DFT results

1. rutile iridium oxide: r2SCAN density of states N(E) averaged over approximately E_F ± 0.2 eV 0.478 states/eV per atom
2. GeSiSn (P3m1), +2.4% uniaxial strain along [0001]: r2SCAN density of states N(E) averaged over approximately E_F ± 0.2 eV 0.022 states/eV per atom, E(ε) − E(0) 5.800 meV/atom, uniaxial stress (+ tensile, − compressive) 3.058 GPa
3. Mn3NiN (Pm-3m), +0.75% uniaxial strain along [001]: PBEsol (remark: doubtful) density of states N(E) averaged over approximately E_F ± 0.2 eV 1.015 states/eV per atom
4. Hf2ZrCN2 (P-3m1), +2% uniaxial strain along [0001]: PBEsol density of states N(E) averaged over approximately E_F ± 0.2 eV 0.269 states/eV per atom, E(ε) − E(0) 5.665 meV/atom, uniaxial stress (+ tensile, − compressive) 7.724 GPa
5. cubic perovskite strontium cobaltite (Pm-3m), -2.4% biaxial strain in the (001) plane: PBEsol density of states N(E) averaged over approximately E_F ± 0.2 eV 0.656 states/eV per atom, spin polarisation of the electronic states near the Fermi level -73.87 %, maximum site-projected spin moment 1.871 Bohr magnetons [experimental value: SrCoO3 (cubic perovskite, Pm-3m): ordered moment = 2.5 μB (single crystal, for Co, high-pressure synthesis)]
6. K2NbS6Sb (P4/m), at 6 GPa: PBE density of states N(E) averaged over approximately E_F ± 0.2 eV 0.395 states/eV per atom
7. PdPtW (Imm2), -1.2% biaxial strain in the (001) plane: r2SCAN density of states N(E) averaged over approximately E_F ± 0.2 eV 0.522 states/eV per atom, avg. Fermi velocity v_F 5.391 10⁵ m/s
8. SSeTi, nanosheet: r2SCAN density of states N(E) averaged over approximately E_F ± 0.2 eV 0.221 states/eV per atom